r2SCAN+rVV10 gives MoAgSbS (P63mc) a crystal density of 7.23 g/cm3, an energy above the lowest-energy combination of other phases of 157 meV atom⁻¹ and a cohesive energy of the solid of 4.00 eV/atom.